{"compound": "Si dangling bond backed by two C and one N near the nitrided SiO2/4H-SiC(11-20) interface", "system": "0.6 Å into the 4H-SiC from interface 1, total charge 0, reaction: Si-H + HCl → Si-Cl + H2", "method": "r2SCAN meta-GGA", "remark": "one path at one site in one model; not checked against measurements", "energy of the initial state relative to the neutral passivated site alone and HCl in the gas [eV]": 1.34, "energy of the transition state relative to the neutral passivated site alone and HCl in the gas [eV]": 1.96, "energy of the final state relative to the neutral passivated site alone and HCl in the gas [eV]": 0.30, "reaction energy from separated reactants to separated products [eV]": -0.63}
{"compound": "DB_Si (Ge2O back-bond configuration) near the Si0.75Ge0.25(001)/SiO2/HfO2 interface (Si0.75Ge0.25 at the in-plane lattice constant of Si)", "system": "0.4 Å into the Si0.75Ge0.25 from interface 4, the lower (001) face of Si0.75Ge0.25 against SiO2, total charge 0, reaction: among the atoms of Si-H + HCl, a step that breaks Si-H, O-H and Hf-Cl and forms Si-Cl and H-H", "method": "HISS", "remark": "one path at one site in one model; not checked against measurements", "energy of the initial state relative to the neutral passivated site alone and HCl in the gas [eV]": -1.59, "reaction energy from separated reactants to separated products [eV]": -0.72}